First-principles data

r2SCAN+D3 predicts that bismuth tantalate in Cmc21, orthorhombic has a lowest optical phonon frequency of -13 cm-1.
r2SCAN meta-GGA predicts that Cr8Al3B6 in Cmmm, orthorhombic (remark: the magnetic order is undecided) has a total magnetic moment per atom of 0.19 μB per atom.
DFT (PBE) predicts that Sr6HgIn4 in P4/mmm has a density of 4.89 g/cc, an E_compound − E_competing phases of 31 meV/atom, a cohesive energy per atom of 2.13 eV per atom and a total density of states (TDOS) at EF of 0.67 per eV per atom.
r2SCAN meta-GGA gives orthorhombic lanthanum tantalate a density of 7.76 g/cc, an E_compound − E_competing phases of -49 meV/atom and a cohesive energy per atom of 7.39 eV per atom.
r2SCAN+rVV10 gives PbTaS2 in P63/mmc, hexagonal an enthalpy of formation of -1.02 eV per atom.
r2SCAN meta-GGA gives LiMoO2 in P-1, triclinic a calculated energy band gap of 1.18 eV.
r2SCAN, for the best-conducting or the mean polarisation predicts that NaSrSbI2 in P4/nmm, tetragonal has a photon energy for an interband contribution of 1 to the imaginary permittivity (light polarized along the best-conducting direction or polarization-averaged) of 0.58 eV and a first plasmon energy Ep (best-conducting or mean polarisation) of 2.27 eV.
a calculation of effective masses (r2SCAN on HSE06's structure, without spin-orbit coupling) predicts that NaNbO2 in P63/mmc, hexagonal has a hole effective mass in the lightest direction of 0.58 m_e, a hole effective mass in the heaviest direction of 1.34 m_e, a vertical energy spacing from the valence band edge to the next band below of 0.50 eV, a smallest splitting between the lowest and next conduction bands near the conduction band minimum of 0.09 eV and a minimum energy spacing between the highest and second-highest valence bands near the band edge of 0.26 eV.
r2SCAN meta-GGA gives VMn2B4 in Immm, orthorhombic a V/N of 8.2 A^3/atom.
r2SCAN meta-GGA gives SrLaIrN2 in I4mm, tetragonal a total magnetic moment per atom of 0.00 μB per atom.
r2SCAN meta-GGA gives ScZrB2C in R3m, rhombohedral a V/N of 11.4 A^3/atom.
r2SCAN+rVV10, for the best-conducting or the mean polarisation predicts that LiBa2Sb3 in I4mm, tetragonal has a first plasmon energy Ep (best-conducting or mean polarisation) of 2.18 eV.